Calculated properties

* Na2Zn2GeSn in P-6m2, No. 187: DFT (PBEsol) DOS near E_F (about ±0.2 eV) 0.299 states/eV per atom
* NbIr2Ru in Cmcm, on the lattice of NbIr2Co: DFT (PBEsol) DOS near E_F (about ±0.2 eV) 0.646 states/eV per atom
* intermetallic Pt3Ag7 in C2/m, No. 12, +0.75% biaxial strain in the (001) plane: r2SCAN meta-GGA DOS near E_F (about ±0.2 eV) 0.315 states/eV per atom, total energy per atom referenced to zero strain 0.924 meV/atom, average of the two in-plane principal stresses (tension taken as positive) 1.318 GPa
* Zr5WZn2 in I4/mmm, -1% biaxial strain in the (110) plane: r2SCAN meta-GGA DOS near E_F (about ±0.2 eV) 1.059 states/eV per atom, total energy per atom referenced to zero strain -0.015 meV/atom, average of the two in-plane principal stresses (tension taken as positive) -0.131 GPa
* Ni3AuC (nickel gold carbide) in Pm-3m, No. 221, on the lattice of Ni3AuO: WC DOS near E_F (about ±0.2 eV) 1.054 states/eV per atom, highest spin moment of any atom 0.000 Bohr magnetons
* intermetallic Ti2V3Rh in R-3m, No. 166: AM05 DOS near E_F (about ±0.2 eV) 0.672 states/eV per atom
* VAsSiO in Pmma, No. 51: DFT-LDA DOS near E_F (about ±0.2 eV) 0.560 states/eV per atom, degree of spin polarisation around E_F 30.33 %, highest spin moment of any atom 1.263 Bohr magnetons
* intermetallic MgHfNbAg in P4mm, No. 99: revTPSS DOS near E_F (about ±0.2 eV) 0.714 states/eV per atom, Fermi-surface average of v_F 3.651 10⁵ m/s